Computed values

| formula | case | method | result |
|---|---|---|---|
| [TaO(C3H2O4)(OH)3]2- (solvent: water) | distorted octahedral, singlet, ligand bound by 2 carboxyl O; ligand, in any protonation state: malonate | ωB97M-V/SMD//B3LYP-D4 with no outer waters | highest occupied MO energy -9.802 eV; LUMO energy (may be a diffuse state) 0.892 eV; ΔE_solv (continuum model) -798.2 kJ/mol; dipole moment (origin at the center of mass) 4.90 D |
| [Ce(C5H7NO4)(H2O)5]⁺(aq) | square antiprismatic, doublet, ligand bound by 1 amine N and 2 carboxyl O; ligand, in any protonation state: L-glutamate | ωB97M-V/SMD//B3LYP-D4 with no outer waters | highest occupied MO energy -8.773 eV; LUMO energy (may be a diffuse state) 0.342 eV; ΔE_solv (continuum model) -520.7 kJ/mol; dipole moment (origin at the center of mass) 25.49 D |
| [Ru(C3H3O4)(H2O)4]⁺(aq) | octahedral, singlet, ligand bound by 2 carboxyl O, protonated at carboxyl O; ligand, in any protonation state: malonate | ωB97M-V/SMD//B3LYP-D4 with no outer waters | highest occupied MO energy -8.033 eV; LUMO energy (may be a diffuse state) 0.474 eV; ΔE_solv (continuum model) -403.5 kJ/mol; dipole moment (origin at the center of mass) 16.61 D |
| [Co(NO3)3(H2O)3]⁻ anion in water | octahedral, quartet, ligand bound by 3 O; ligand, in any protonation state: nitrate | ωB97M-V/SMD//B3LYP-D4 with no outer waters | highest occupied MO energy -10.123 eV; LUMO energy (may be a diffuse state) 0.385 eV; ΔE_solv (continuum model) -243.9 kJ/mol; dipole moment (origin at the center of mass) 14.72 D |
| aqueous [Ce(C8H4O4)(H2O)8]⁺ | tricapped trigonal prismatic, doublet, ligand bound by 1 carboxyl O; ligand, in any protonation state: phthalate | ωB97M-V/SMD//B3LYP-D4 with no outer waters | highest occupied MO energy -8.936 eV; LUMO energy (may be a diffuse state) 0.330 eV; ΔE_solv (continuum model) -493.2 kJ/mol; dipole moment (origin at the center of mass) 24.18 D |
| aqueous [Ta(C5H9NO2)(OH)5] complex | octahedral, singlet, ligand bound by 1 carboxyl O, protonated at amine N; ligand, in any protonation state: L-prolinate | ωB97M-V/SMD//B3LYP-D4 with no outer waters | highest occupied MO energy -10.456 eV; LUMO energy (may be a diffuse state) 0.759 eV; ΔE_solv (continuum model) -239.7 kJ/mol; dipole moment μ 22.89 D |
| [Ba(C2H5O7P2)(H2O)6]⁻ anion in water | distorted dodecahedral, singlet, ligand bound by 2 phosphoryl O, protonated at alcohol O and phosphoryl O; ligand, in any protonation state: 1-hydroxyethane-1,1-diphosphonate | ωB97M-V/SMD//B3LYP-D4 with no outer waters | highest occupied MO energy -9.232 eV; LUMO energy (may be a diffuse state) 0.353 eV; ΔE_solv (continuum model) -631.9 kJ/mol; dipole moment (origin at the center of mass) 36.89 D |
| [Ru(C6H4O2)2(OH)(H2O)]2- (solvent: water) | octahedral, doublet, ligand bound by 4 phenolic O; ligand, in any protonation state: catecholate | ωB97M-V/SMD//B3LYP-D4 with no outer waters | highest occupied MO energy -6.726 eV; LUMO energy (may be a diffuse state) 0.669 eV; ΔE_solv (continuum model) -784.2 kJ/mol; dipole moment (origin at the center of mass) 8.58 D |
| [V(C3H2O4)(H2O)4]⁺(aq) | octahedral, triplet, ligand bound by 2 carboxyl O; ligand, in any protonation state: malonate | ωB97M-V/SMD//B3LYP-D4 with no outer waters | highest occupied MO energy -9.993 eV; LUMO energy (may be a diffuse state) -0.664 eV; ΔE_solv (continuum model) -543.5 kJ/mol; dipole moment (origin at the center of mass) 26.76 D |
| aqueous [Ga(C5H8NO2)(H2O)4]²⁺ ion | octahedral, singlet, ligand bound by 1 amine N and 1 carboxyl O; ligand, in any protonation state: L-prolinate | ωB97M-V/SMD//B3LYP-D4 with no outer waters | highest occupied MO energy -10.414 eV; LUMO energy (may be a diffuse state) 0.263 eV; ΔE_solv (continuum model) -1037.0 kJ/mol; dipole moment (origin at the center of mass) 23.63 D |
| [VF5(H2O)]⁻ anion in water | octahedral, doublet | ωB97M-V/SMD//B3LYP-D4 with no outer waters | highest occupied MO energy -10.259 eV; LUMO energy (may be a diffuse state) -0.863 eV; ΔE_solv (continuum model) -283.3 kJ/mol; dipole moment (origin at the center of mass) 7.54 D |
| [Ru(HSO4)(H2O)5]⁺(aq) | octahedral, singlet, ligand bound by 1 sulfuryl O, protonated at sulfuryl O; ligand, in any protonation state: sulfate | ωB97M-V/SMD//B3LYP-D4 with no outer waters | highest occupied MO energy -8.397 eV; LUMO energy (may be a diffuse state) 0.396 eV; ΔE_solv (continuum model) -468.4 kJ/mol; dipole moment (origin at the center of mass) 23.42 D |
| [Mg(C2H5O7P2)(H2O)4]⁻ anion in water | octahedral, singlet, ligand bound by 2 phosphoryl O, protonated at alcohol O and phosphoryl O; ligand, in any protonation state: 1-hydroxyethane-1,1-diphosphonate | ωB97M-V/SMD//B3LYP-D4 with no outer waters | highest occupied MO energy -9.247 eV; LUMO energy (may be a diffuse state) 0.561 eV; ΔE_solv (continuum model) -494.1 kJ/mol; dipole moment (origin at the center of mass) 24.87 D |
| aqueous [SbBr(OH)2(H2O)] complex | seesaw, singlet | ωB97M-V/SMD//B3LYP-D4 with no outer waters | highest occupied MO energy -9.561 eV; LUMO energy (may be a diffuse state) 0.601 eV; ΔE_solv (continuum model) -95.3 kJ/mol; dipole moment μ 6.96 D |
| aqueous [TaO(C6H8N3O2)(OH)2] complex | distorted octahedral, singlet, ligand bound by 1 amine N, 1 carboxyl O and 1 ring N, protonated at ring N; ligand, in any protonation state: L-histidinate | ωB97M-V/SMD//B3LYP-D4 with no outer waters | highest occupied MO energy -9.013 eV; LUMO energy (may be a diffuse state) 0.812 eV; ΔE_solv (continuum model) -203.2 kJ/mol; dipole moment μ 19.19 D |
| aqueous [Ga(C6H19N4)(OH)(H2O)2]³⁺ | octahedral, singlet, ligand bound by 3 amine N, protonated at amine N; ligand, in any protonation state: triethylenetetramine | ωB97M-V/SMD//B3LYP-D4 with no outer waters | highest occupied MO energy -10.825 eV; LUMO energy (may be a diffuse state) 0.394 eV; ΔE_solv (continuum model) -1656.9 kJ/mol; dipole moment (origin at the center of mass) 5.95 D |
| [RuBr2(H2O)4]⁺(aq) | octahedral, doublet | ωB97M-V/SMD//B3LYP-D4 with no outer waters | highest occupied MO energy -9.337 eV; LUMO energy (may be a diffuse state) -1.587 eV; ΔE_solv (continuum model) -364.3 kJ/mol; dipole moment (origin at the center of mass) 14.19 D |
| [Co(C2H3N3)2(H2O)4]³⁺ in aqueous solution | octahedral, singlet, ligand bound by 2 ring N, protonated at ring N ×2; ligand, in any protonation state: 1,2,4-triazole | ωB97M-V/SMD//B3LYP-D4 with no outer waters | highest occupied MO energy -11.084 eV; LUMO energy (may be a diffuse state) -1.059 eV; ΔE_solv (continuum model) -1638.0 kJ/mol; dipole moment (origin at the center of mass) 2.63 D |
| [Hg(C3H2O4)(OH)(H2O)]⁻ anion in water | T-shaped, singlet, ligand bound by 1 carboxyl O; ligand, in any protonation state: malonate | ωB97M-V/SMD//B3LYP-D4 with no outer waters | highest occupied MO energy -9.694 eV; LUMO energy (may be a diffuse state) 0.322 eV; ΔE_solv (continuum model) -301.4 kJ/mol; dipole moment (origin at the center of mass) 18.11 D |
| aqueous [Co(C2H8N2)3]²⁺ ion | octahedral, quartet, ligand bound by 6 amine N; ligand, in any protonation state: ethylenediamine | ωB97M-V/SMD//B3LYP-D4 with no outer waters | highest occupied MO energy -8.645 eV; LUMO energy (may be a diffuse state) 0.977 eV; ΔE_solv (continuum model) -730.4 kJ/mol; dipole moment (origin at the center of mass) 0.01 D |
| aqueous [Zr(C9H6NO)(OH)(H2O)4]²⁺ ion | distorted pentagonal bipyramidal, singlet, ligand bound by 1 phenolic O and 1 ring N; ligand, in any protonation state: 8-hydroxyquinolinate | ωB97M-V/SMD//B3LYP-D4 with no outer waters | highest occupied MO energy -8.339 eV; LUMO energy (may be a diffuse state) -0.313 eV; ΔE_solv (continuum model) -861.4 kJ/mol; dipole moment (origin at the center of mass) 20.95 D |